DFT results

low-density a-InGaZnO4 (ρ = 5.53 g/cm³), O atom (bonded to 1 In, 1 Ga and 1 Zn; 3.05 Å from the defect) at an O vacancy (charge 0; the missing O was bonded to 1 In, 2 Ga and 1 Zn; nearest metals Zn at 1.5 Å, Ga at 1.7 Å, Ga at 2.3 Å, In at 2.4 Å and Ga at 3.7 Å) by LAK on r²SCAN geometries (remark: such values missed their lab check; a learned potential made the glass) -> ¹⁷O C_Q 3.81 MHz
amorphous In-Ga-Zn oxide (In:Ga:Zn = 4:1:1), O atom (bonded to 2 In and 1 Ga; to 2 In, 1 Ga and 1 Zn without the defect; 3.39 Å from the defect) at an O vacancy holding one H (charge +1; as H on metal; the missing O was bonded to 3 In and 1 Ga; nearest metals In at 2.2 Å, In at 2.3 Å, Zn at 2.8 Å, In at 2.8 Å and Ga at 3.3 Å) by r²SCAN (remark: such values missed their lab check; a learned potential made the glass) -> ¹⁷O C_Q 4.12 MHz, EFG asymmetry parameter η 0.16
In-Ga-Zn oxide (amorphous, 1:4:1 metal atomic ratio), O atom (bonded to 1 In, 1 Ga and 1 Zn at 1.87 to 2.14 Å), defect-free, quenched sample 1 by r²SCAN with semicore states (remark: such values missed their lab check; a learned potential made the glass) -> ¹⁷O C_Q 5.01 MHz
amorphous In-Ga-O with In:Ga = 1:1, O atom (bonded to 1 In and 2 Ga; 3.33 Å from the defect) at an O vacancy (charge +2; the missing O was bonded to 2 In and 1 Ga; nearest metals In at 2.1 Å, In at 2.4 Å, Ga at 2.6 Å, Ga at 3.6 Å and In at 3.7 Å) by LAK on r²SCAN geometries (remark: such values missed their lab check; a learned potential made the glass; includes a lasting rearrangement of the glass) -> ¹⁷O C_Q 5.71 MHz
In-Ga-Zn oxide (amorphous, 3:1:1 metal atomic ratio), O atom (bonded to 2 In and 2 Ga; 3.76 Å from the defect) at an O vacancy holding one H (charge +1; as H on metal; the missing O was bonded to 1 In and 3 Zn; nearest metals In at 2.0 Å, Zn at 2.1 Å, Zn at 2.2 Å, Zn at 2.7 Å and Zn at 3.2 Å) by HSE06 on r²SCAN geometries (remark: such values missed their lab check; a learned potential made the glass) -> ¹⁷O C_Q 3.80 MHz
amorphous In-Ga-Zn oxide (In:Ga:Zn = 1:3:6), O atom (bonded to 1 Ga and 2 Zn at 1.80 to 1.89 Å), defect-free, quenched sample 2 by LAK on r²SCAN geometries (remark: such values missed their lab check; a learned potential made the glass) -> ¹⁷O C_Q 2.79 MHz
In-Ga-Zn oxide (amorphous, 1:1:2 metal atomic ratio), O atom (of a hydroxyl; neighbours Ga at 2.04 Å (which has 5 O), Zn at 2.12 Å (4 O), Zn at 2.16 Å (4 O); H at 0.969 Å; 0.97 Å from the defect) at interstitial H (charge -1; as a hydroxyl; nearest metals Ga at 2.3 Å, Zn at 2.4 Å, Zn at 2.5 Å, Zn at 2.5 Å and In at 3.1 Å) by HSE06 on r²SCAN geometries (remark: such values missed their lab check; a learned potential made the glass; it may ionize in a larger cell; metals trap two of the electrons, and in HSE06 such forms are almost never as stable as charge +1) -> ¹⁷O C_Q -5.87 MHz, EFG asymmetry parameter η 0.25
am-In2O3, O atom (bonded to 5 In; to 4 In without the defect; 3.39 Å from the defect) at an O vacancy (charge +2; the missing O was bonded to 4 In; nearest metals In at 1.9 Å, In at 2.3 Å, In at 2.6 Å, In at 2.8 Å and In at 3.0 Å) by r²SCAN (remark: such values missed their lab check; a learned potential made the glass) -> ¹⁷O C_Q -1.62 MHz, EFG asymmetry parameter η 0.65
amorphous In-Zn-O with In:Zn = 1:1, O atom (bonded to 2 In and 2 Zn; 3.34 Å from the defect) at interstitial H (charge -1; as H on metal; nearest metals Zn at 1.6 Å, Zn at 1.8 Å, In at 2.6 Å, In at 2.8 Å and Zn at 3.2 Å) by r²SCAN (remark: such values missed their lab check; a learned potential made the glass; usually not the lowest form at this charge; includes a lasting rearrangement of the glass) -> ¹⁷O C_Q 2.30 MHz, EFG asymmetry parameter η 0.02
amorphous Ga-Zn-O with Ga:Zn = 1:5, O atom (bonded to 1 Ga and 2 Zn; 2.88 Å from the defect) at an O vacancy holding one H (charge -1; as H on metal; the missing O was bonded to 1 Ga and 3 Zn; nearest metals Zn at 1.4 Å, Zn at 1.9 Å, Zn at 2.0 Å, Ga at 2.3 Å and Zn at 3.3 Å) by r²SCAN (remark: such values missed their lab check; a learned potential made the glass; it may ionize in a larger cell; metals trap two of the electrons, and in HSE06 such forms are almost never as stable as charge +1) -> ¹⁷O C_Q 3.22 MHz, EFG asymmetry parameter η 0.72
amorphous Ga-Zn oxide (Ga:Zn = 1:2), O atom (bonded to 1 Ga and 2 Zn at 1.83 to 2.02 Å), defect-free, quenched sample 1 by HSE06 on r²SCAN geometries (remark: such values missed their lab check; a learned potential made the glass) -> ¹⁷O C_Q 5.06 MHz
amorphous In-Zn-O with In:Zn = 1:3, O atom (bonded to 1 In and 3 Zn; 2.86 Å from the defect) at interstitial H (charge -1; as H on metal; nearest metals Zn at 1.6 Å, Zn at 1.7 Å, In at 2.7 Å, Zn at 2.7 Å and In at 2.8 Å) by LAK on r²SCAN geometries (remark: such values missed their lab check; a learned potential made the glass; usually not the lowest form at this charge) -> ¹⁷O C_Q 1.38 MHz
In-Ga-Zn oxide (amorphous, 2:1:1 metal atomic ratio), O atom (bonded to 3 In and 1 Zn; 2.39 Å from the defect) at an O vacancy holding two H (charge 0; as two H on metals; the missing O was bonded to 4 In; nearest metals In at 1.9 Å, In at 2.4 Å, In at 2.6 Å, In at 3.5 Å and In at 3.6 Å) by LAK on r²SCAN geometries (remark: such values missed their lab check; a learned potential made the glass; includes a lasting rearrangement of the glass) -> ¹⁷O C_Q -0.96 MHz
amorphous In-Ga oxide (In:Ga = 1:5), O atom (bonded to 2 In and 1 Ga; to 2 In and 2 Ga without the defect; 2.89 Å from the defect) at interstitial H (charge +1; as a hydroxyl; nearest metals Ga at 2.4 Å, Ga at 2.5 Å, In at 2.7 Å, Ga at 2.8 Å and Ga at 3.0 Å) by LAK on r²SCAN geometries (remark: such values missed their lab check; a learned potential made the glass) -> ¹⁷O C_Q 3.77 MHz
am-Ga2O3, O atom (bonded to 3 Ga at 1.84 to 1.94 Å), defect-free, quenched sample 2 by LAK on r²SCAN geometries (remark: such values missed their lab check; a learned potential made the glass) -> ¹⁷O C_Q 4.97 MHz
In-Ga-Zn oxide (amorphous, 1:3:2 metal atomic ratio), O atom (bonded to 1 In, 2 Ga and 1 Zn at 1.91 to 2.20 Å), defect-free, quenched sample 5 by r²SCAN with semicore states (remark: such values missed their lab check; a learned potential made the glass) -> ¹⁷O C_Q 2.46 MHz
In-Ga-Zn oxide (amorphous, 1:2:1 metal atomic ratio), O atom (bonded to 2 In and 2 Ga; 2.92 Å from the defect) at an O vacancy holding one H (charge -1; as H on metal; the missing O was bonded to 3 Ga; nearest metals Ga at 1.4 Å, Zn at 2.0 Å, Ga at 2.3 Å, Zn at 3.0 Å and Ga at 3.2 Å) by r²SCAN (remark: such values missed their lab check; a learned potential made the glass; metals trap two of the electrons, and in HSE06 such forms are almost never as stable as charge +1) -> ¹⁷O C_Q 2.30 MHz, EFG asymmetry parameter η 0.52
In-Ga-Zn oxide (amorphous, 3:1:2 metal atomic ratio), O atom (bonded to 2 In and 2 Zn; 3.14 Å from the defect) at an O vacancy holding two H (charge 0; as two H on metals; the missing O was bonded to 4 In; nearest metals In at 1.9 Å, In at 2.2 Å, In at 2.4 Å, In at 2.4 Å and Ga at 3.4 Å) by HSE06 on r²SCAN geometries (remark: such values missed their lab check; a learned potential made the glass) -> ¹⁷O C_Q 2.18 MHz
In-Ga-Zn oxide (amorphous, 1:1:4 metal atomic ratio), O atom (bonded to 2 In and 2 Zn; to 2 In, 1 Ga and 1 Zn without the defect; 3.96 Å from the defect) at interstitial H (charge -1; as H on metal; nearest metals Zn at 1.6 Å, Zn at 1.7 Å, Zn at 2.9 Å, Ga at 3.2 Å and In at 3.5 Å) by HSE06 on r²SCAN geometries (remark: such values missed their lab check; a learned potential made the glass; usually not the lowest form at this charge; includes a lasting rearrangement of the glass) -> ¹⁷O C_Q 3.77 MHz
In-Ga-Zn oxide (amorphous, 10:1:1 metal atomic ratio), O atom (bonded to 3 In; 2.45 Å from the defect) at an O vacancy holding one H (charge -1; as H on metal; the missing O was bonded to 4 In; nearest metals In at 2.2 Å, In at 2.4 Å, In at 2.5 Å, In at 2.6 Å and In at 2.6 Å) by LAK on r²SCAN geometries (remark: such values missed their lab check; a learned potential made the glass; it may ionize in a larger cell; metals trap two of the electrons, and in HSE06 such forms are almost never as stable as charge +1) -> ¹⁷O C_Q 3.71 MHz
In-Ga-Zn oxide (amorphous, 4:2:3 metal atomic ratio), O atom (bonded to 2 In and 1 Ga; 3.11 Å from the defect) at an O vacancy holding two H (charge +2; as one H on metal and a hydroxyl; the missing O was bonded to 2 In and 2 Ga; nearest metals Ga at 1.8 Å, Ga at 2.2 Å, In at 2.4 Å, In at 2.5 Å and Zn at 3.5 Å) by r²SCAN (remark: such values missed their lab check; a learned potential made the glass; the sign means little, as η is near 1) -> ¹⁷O C_Q 2.38 MHz, EFG asymmetry parameter η 0.99